clean Ag(111), ordered monolayer of the phosphonic acid C12H27O3P (R-PO(OH)2 → RPO3H* + ½ H2, R = dodecyl)
functional: optB88-vdW on rev-vdW-DF2 geometries
remark: not checked against measurements; a small difference, which magnifies errors
reaction energy per additional molecule as coverage goes from 3.47 to 3.97 nm⁻² (negative if favourable): -3.1 eV

vapor-phase ligand metathesis of InCl3 with GeH4 giving InHCl2 and GeH3Cl
functional: ωB97M-V//ωB97X-D3(BJ)
remark: not checked against measurements
H(TS) − H(separated reactants) at 298 K on the singlet (S = 0) surface: 81.4 kJ/mol

Al/Ru-terminated RuAl(110) with adsorbed CH3C(N)NC
functional: optB88-vdW//rev-vdW-DF2
remark: the same calculation in rev-vdW-DF2 missed its lab check
formation energy relative to CH4(g), NH3(g) and H2(g): 3.22 eV

adjacent substitutional niobium (on the tungsten site) and carbon (on the sulfur site) in free-standing monolayer 2H-WS2
functional: dielectric-dependent range-separated hybrid r2SCAN
ground-state charge for electron chemical potential at midgap: -1 e
highest thermodynamically stable charge state: 1 e
lower end of the range of stable charges: -2 e

(101) face of alpha-cristobalite SiO2 carrying 4.9 hydroxyls per square nanometre as single silanols, N atom (in C4H12NO3Si; bonded to H, C and Si; accepting an H bond from O, donating an H bond to O) of the adsorbed product of the step O-SiH2(NHtBu)* + O3 → O-SiH(NHtBu)(OOOH)* (earlier: SiH2(NHtBu)2 binds at O-H and loses NHtBu as tBuNH2), adsorption density 0.61 nm⁻²
functional: r2SCAN ΔSCF on r2SCAN+rVV10 geometries
remark: not checked against measurements; the product may have lower forms
core-level N 1s binding-energy shift (relative to N bonded to H, C and Si in gaseous SiH2(NHtBu)2): 0.64 eV
initial-state part of the N 1s shift (relative to N bonded to H, C and Si in gaseous SiH2(NHtBu)2): 1.36 eV
final-state (screening) part of the N 1s shift (relative to N bonded to H, C and Si in gaseous SiH2(NHtBu)2): -0.72 eV

amorphous LaAlO3 network, reaction Al-O + H2 → Al-H + H-O of one molecule with one Al-O bond, for one 1.78 Å Al–O bond chosen for a low-energy transition state, attacked Al bonded to 4 O, leaving O bonded to 3 Al and 1 La at 91°, 92° and 175° to that bond
functional: r2SCAN+rVV10
remark: a learned potential made the glass; other bonds change too; the attacked bond doesn't fully break
zero-point contribution to the energy of reaction (referenced to the isolated molecule and pristine glass): 0.24 eV

Aurivillius-phase strontium bismuth tantalate [No. 36], Cr_Ta
functional: DFT-r2SCAN
Bader charge on Cr for defect charge state q = +1: 2.27 e
Bader charge on Cr for defect charge state q = 0: 2.21 e
Bader charge on Cr for defect charge state q = -1: 2.09 e
Bader charge on Cr for defect charge state q = -2: 1.91 e

amorphous Si44O66 (SiOₓ, x = 1.5), reaction Si-O + HCl → Si-Cl + H-O of one molecule with one Si-O bond, one representative reaction site, 1.63 Å bond, target Si linked to 3 O and 1 Si, leaving-group O linked to 2 Si at 146° to that bond
functional: transition-state theory on r2SCAN+rVV10
remark: not checked against measurements; the glass is a bond-switching model; rough, as the saddle's unstable mode wasn't resolved; the attacked bond doesn't fully break; no tunnelling or back reaction
base-10 logarithm of the ZPE-inclusive rate prefactor in s⁻¹ at 25 °C: 11.6
log10(k/s⁻¹) at 400 °C, with the molecule already next to the bond: 3.6
lg r at 400 °C (reaction frequency r per bond in s⁻¹, gas uptake equilibrated at 1 bar): -5.5
base-10 logarithm of the ZPE-inclusive rate prefactor in s⁻¹ at 400 °C: 12.2
log10(k/s⁻¹) at 900 °C, with the molecule already next to the bond: 7.4
lg r at 900 °C (reaction frequency r per bond in s⁻¹, gas uptake equilibrated at 1 bar): -0.9

HfCp(NMe2)3 adsorbed on Ge(100)-(2×1), with one OH and one H on each dimer, and every OH on the same side of the row, molecular adsorption, coverage 0.78 nm⁻²
functional: r2SCAN+rVV10
remark: partly dissociated, with a bond stretched by over 18%; at best metastable, as a reacted form is lower in r2SCAN+rVV10
length of the shortest adsorbate-to-surface Hf-O bond: 2.20 Å
length of the shortest adsorbate-to-surface N-Ge bond: 2.01 Å
largest adsorption-induced change in Hf-N bond length: 0.385 Å
largest adsorption-induced change in Hf-C bond length: -0.053 Å
largest adsorption-induced change in C-N bond length: 0.030 Å

gas-phase dissociation MnCp(CO)(N2)⁺ → MnCp(CO)⁺ + N2
functional: ωB97M-V//ωB97X-D3(BJ)
remark: not checked against measurements; a ground state's spin is unsure
energy of dissociation at 0 K: 0.21 eV

NH-terminated TiN(111) (1 ML of NH on the sites of the next N layer), surface N atom (bonded to 3 Ti, and to Ti of the adsorbate; 0.1 Å above the adsorbate-free surface's top heavy atom) beside the adsorbed product of the step N-H* + TiF4 → N-TiF3* + HF, adsorption density 1.08 nm⁻²
functional: r2SCAN ΔSCF on r2SCAN+rVV10 geometries
remark: its lab check passed, but had no case like this; an idealized termination; the product may have lower forms
N 1s core-level binding energy (CLBE, Fermi-level reference, aligned to one measured peak): 396.51 eV
N 1s CLS relative to the substrate component: -0.71 eV
initial-state component of the N 1s binding energy shift with respect to the substrate line: -0.97 eV
final-state contribution to the N 1s core-level shift relative to the substrate peak: 0.26 eV

a-Ga-Zn-O (cation ratio Ga:Zn = 1:1), Ga atom (neighbours O at 1.79, 1.85 and 1.87 Å; H at 1.64 Å; nearest metal Zn at 3.01 Å; 1.64 Å from the defect) at an O vacancy holding one H (charge 0; as H on metal; the missing O was bonded to 2 Ga and 1 Zn; nearest metals Ga at 1.7 Å, Ga at 1.9 Å, Zn at 2.3 Å, Zn at 3.0 Å and Zn at 3.3 Å)
functional: HSE06 on r2SCAN geometries
remark: not checked against measurements; a learned potential made the glass; it may ionize in a larger cell; this method's Ga and In couplings were 30 to 70% too small in two measured radicals; the isotropic part lacks core polarization; this form is never the stable one in HSE06
⁶⁹Ga isotropic HFC constant: 672 MHz
smallest-magnitude principal value of the ⁶⁹Ga hyperfine tensor: 640 MHz
principal ⁶⁹Ga hyperfine coupling constant of intermediate magnitude: 641 MHz
⁶⁹Ga HFC tensor principal value of greatest magnitude: 735 MHz

Ge–Se oxidation by H2O2(aq) in GeSe modeled as the GeH2(OH)-SeGeH3 cluster, stepwise oxidative pathway, 1 M etchant, 3 added explicit waters
functional: ωB97M-V/SMD//B3LYP-D4
remark: this method missed its lab check; B3LYP-D4 and ωB97M-V disagree, so the saddle may be misplaced; probably too high, as this functional overestimates saddles with a long O-O bond
gas-phase electronic contribution to ΔG‡ at 25 °C: 33.3 kJ/mol
contribution of implicit solvation to the free energy of activation at 25 °C: 59.3 kJ/mol
ZPE correction to the activation free energy at 25 °C: -2.7 kJ/mol
ΔH‡_thermal (25 °C, excl. ZPE): 0.6 kJ/mol
entropic component of the activation free energy (−TΔS, 25 °C): 52.5 kJ/mol

amorphous gallium zinc oxide (1:2 Ga:Zn) with one O replaced by Cl, fourfold O site in the pristine host with Ga at 1.85 Å and Zn at 2.01, 2.01 and 2.10 Å, EF = EC, ½Cl2 and ½O2 as references
functional: DFT-r2SCAN
remark: a learned potential made the glass; not checked against measurements; one site in one model; may include the glass's own relaxation; includes a lasting rearrangement of the glass
formation energy in charge state +1: 1.46 eV

AlGa3P4 [No. 215], O_i, alloy with ordered site occupancies
functional: DFT-HSE06
r_min(O–Al), charge state q = -2: 1.84 Å

ZrO2(001) (monoclinic, clean surface), ordered monolayer of the sulfonic acid C4H10O3S (R-SO3H → RSO3* + H*, R = butyl, H* on a surface anion)
functional: BEEF-vdW on rev-vdW-DF2 geometries
remark: this kind of calculation missed its lab check; at one density or more, includes a rearrangement of the surface
grafting density that minimizes the energy per molecule (candidates 2.48 and 3.73): 2.48 molecules/nm²

cleavage of RuO4* into RuO3* and O* on CsCl-structured RuSi(110) with Ru/Si termination and 12.3 preadsorbed O per nm², in-plane cell area 0.97 nm²
functional: rev-vdW-DF2
remark: this method missed its lab check on clean surfaces' barriers; the layer has a lower arrangement that the search missed; the barrier may be too high, as the path starts above the reactants' lowest state; the surface itself rearranges; the layer rearranges into a higher form than its reference, and a lower one may exist; the search may have missed a lower arrangement of the layer; may include a further rebuilding of the surface; any barrier to entering the layer is left out; an earlier saddle may be higher
transition-state energy relative to the gas-phase reactant: -3.54 eV

Ge on Si's site near the interface of SiO2 on Si0.75Ge0.25(110) strained to Si, 2.0 Å deep in the a-SiO2 layer measured from interface 1, bonded to 4 O
functional: HISS
remark: one site in one model; shallow levels aren't counted
lowest-energy charge state over the entire Si0.75Ge0.25 bandgap: 0.00 e

tetragonal (P42/nmc) ZrO2 with uncompensated vacancies on 1.56% of the O sites, clamped to the polar phase's (111) plane at -2% biaxial strain, in its own lowest orientation, Zr32O63 cell
functional: r2SCAN+rVV10
remark: this method missed its lab check
ΔE vs. polar Pca21 film: 4.4 meV per formula unit

CH2OH adsorbed on Rh(111) precovered with 1.9 (MeCp) per nm², 1.57 nm² cell
functional: RPBE//rev-vdW-DF2
remark: the same calculation in rev-vdW-DF2 missed its lab check on clean surfaces; the clean surface's cell may differ in width
ΔE_ads relative to the clean surface (positive = weaker adsorption): 0.22 eV

wurtzite GaN with Ca on 4.17% of the cation sites and Ge on 4.17% of the cation sites, stress-free, one quasi-random Ga44Ca2Ge2N48 cell, single domain
functional: DFT-PBEsol
remark: not checked against measurements
C11: 322 GPa
C12: 124 GPa
C13: 96 GPa
C33: 351 GPa
C44: 85 GPa

palladium silicide [No. 189], Ta_Pd, energetically preferred site among the inequivalent ones
functional: DFT-r2SCAN
Ta Bader charge: 1.36 e
Ta site moment, m(Ta): 0 μB
trace of the relaxation volume tensor: 3.8 Å3
closest Ta-Si contact: 2.71 Å
closest Ta-Pd contact: 2.79 Å

N interstitial transport along the (101) twin in MnP-structured NiSi
functional: DFT-PBEsol
remark: not checked against measurements; a path might leave an antisite behind; some host atoms leave their sites in the lowest form
activation energy for migration along [010]: 1.40 eV
excess migration barrier over bulk for the easiest direction: 0.66 eV
migration barrier in the easiest direction minus the bulk's, plus the segregation energy: -0.87 eV

amorphous In-Ga-Zn oxide (In:Ga:Zn = 1:4:1), O atom (bonded to 1 In and 2 Ga; 2.00 Å from the defect) at an O vacancy (charge +2; the missing O was bonded to 3 Ga; nearest metals Ga at 1.7 Å, Ga at 2.3 Å, Ga at 2.3 Å, Ga at 3.4 Å and Ga at 3.6 Å)
functional: DFT-r2SCAN
remark: not checked against measurements; a learned potential made the glass; without the cell's charged background, about 0.2 eV higher per unit of positive charge; with the core hole its sign may differ
initial-state O 1s core-level shift (CLS) from the mean O binding energy in the defect-free film: 0.23 eV
initial-state O 1s core-level binding energy shift relative to the same atom in the defect-free structure: 0.58 eV

elementary step CH3CCH* → CH3CC* + H* on the Al/Cu-terminated θ-CuAl2(101) surface
functional: harmonic transition-state theory on rev-vdW-DF2
remark: this method missed its lab check on barriers
log10 k_fwd (s⁻¹) at 200 °C: -3.3
log10 k_fwd (s⁻¹) at 300 °C: -0.3
log10 k_fwd (s⁻¹) at 400 °C: 1.7
log10 of the reverse rate constant in s⁻¹ at 300 °C, per site at unit coverages: 4.8
log10 of the reaction probability per incident gas molecule at 300 °C: -1.3

2H-WS2 (P63/mmc) with Ti on 4.17% of the W sites (7.7×10²⁰ cm⁻³), bulk layered crystal, periodic array of neutral dopants, at the undoped r2SCAN+rVV10 lattice, no spin-orbit coupling
functional: HSE06 on r2SCAN+rVV10 geometries
remark: not checked against measurements; the valence band edge is ill-defined
theoretical average position of the impurity-derived gap band with respect to the valence band top: 0.06 eV
theoretical lowest energy of the dopant-induced band in the gap, referenced to the top of the valence band: -0.02 eV
theoretical in-gap impurity band top (VBM = 0): 0.30 eV
fractional occupation of the impurity band in the band gap: 0.0 %
Ti character of the in-gap impurity band: 15 %
weight of the in-gap impurity band on the neighbors of Ti: 12 %

decomposition of *(CH3)2NNH2 to *N(CH3)2 and *NH2 on CH2CHCH2-modified Ir(111) (CH2CHCH2 coverage 2.9 nm⁻²), in-plane cell area 1.03 nm²
functional: harmonic transition-state theory on optB88-vdW//rev-vdW-DF2
remark: the same calculation in rev-vdW-DF2 missed its lab check on clean surfaces' barriers; the layer rearranges into a higher form than its reference, and a lower one may exist; may be too fast, as any rise to the separated fragments isn't counted
log10 k_fwd (s⁻¹) at 200 °C: 10.9
log10 k_fwd (s⁻¹) at 300 °C: 11.3
log10 k_fwd (s⁻¹) at 400 °C: 11.5

Al3Y [No. 194], Vac_Y–N_i complex, in a hole beside the vacant site
functional: DFT-r2SCAN
Ω_rel (supercell size: 288 sites): -9.8 Å3
nearest defect atom–Al distance: 1.94 Å
N–vacancy-centre distance: 3.57 Å
Bader net charge of the nitrogen atom forming the defect: -2.40 e

β-Si3N4(0001) surface with 6.0 NH2/nm² and 6.0 NH/nm², reaction Al-N-H* + AlMe3 → Al-N-AlMe2* + CH4 (next cycle's ligand exchange; following N-H* + AlMe3 → N-AlMe2* + CH4 and then N-AlMe2* + NH3 → N-AlMe(NH2)* + CH4 and then N-AlMe(NH2)* + NH3 → N-Al(NH2)2* + CH4; the grafted Al is bonded to one N and two NH2 of the surface), in-plane supercell area of 1.50 nm²
functional: transition-state theory on HSE06-D3(BJ)//r2SCAN+rVV10
remark: r2SCAN+rVV10 missed its lab check on barriers; other bonds change too
log10 of the barrier-crossing rate in s⁻¹ per vacant site from the gas phase at 400 °C and 1 Torr: 4.5
common logarithm of the rate coefficient in s⁻¹ for reaction from the adsorbed state at T = 100 °C: -1.8
common logarithm of the rate coefficient in s⁻¹ for reaction from the adsorbed state at T = 200 °C: 1.2
common logarithm of the rate coefficient in s⁻¹ for reaction from the adsorbed state at T = 300 °C: 3.2
common logarithm of the rate coefficient in s⁻¹ for reaction from the adsorbed state at T = 400 °C: 4.6

8-formula-unit SrTiO3 perovskite supercell with 4 Ca substituted for Sr and 4 Hf for Ti, one quasirandom arrangement, vanishing stress tensor, sp. gr. P1
functional: r2SCAN+rVV10
remark: not checked against measurements
avg. bond distance for Hf: 2.064 Å
minimum bond length around Hf: 2.028 Å
Hf-site ECoN: 6
Δr_max(Hf) from the ideal site: 0.04 Å
Δr_max(O) from the ideal site: 0.64 Å

BaZrO3 (perovskite, 8 f.u.) with Sc-for-Zr substitution (×1) and interstitial H (×1), lowest in energy of the configurations tested, no applied stress, space group Pm
functional: r2SCAN+rVV10
remark: not checked against measurements
Δr_max(O) from the ideal site: 0.34 Å
avg. bond distance for H: 0.979 Å
minimum bond length around H: 0.979 Å
H-site ECoN: 1

the transition state of the gas-phase silylation Pt(acac)2 + SiH2Cl2 → Pt(SiHCl2)(acac) + Hacac, singlet path, step 2 of 2; Hacac: acetylacetone (enol), acac: acetylacetonate
functional: ωB97X-D3(BJ)
unsigned imaginary frequency νi: 70 1/cm
Pt–H bond length (additional bond between the reactants): 1.55 Å
Mayer bond index of the additional Pt–H bond joining the two reactants: 0.69
total Hirshfeld charge of the reactant 1 fragment: 0.04 e